DFT results

crystal; symmetry; theory; elastic-constant Debye temperature T_D [K]
Cd4Se3S; P-43m; DFT-PBEsol; 188.4
AlGaPSb; Pm; DFT-PBE; 323.1
ScIn3N4; Pm-3m; PET-OMAD-S (machine-learned potential); 542.5
MnNiAs2O6; R3m; DFT-PBEsol; 452.7
ScInN2; P4/mmm; DFT (LDA); 627.6
NbWSi4; P-1; DFT (r2SCAN); 643.6
CsRbCd2Br6; Fm-3m; DFT-PBEsol; 174.2
Cd2SeS; Cm; Stillinger-Weber (force field); 289.4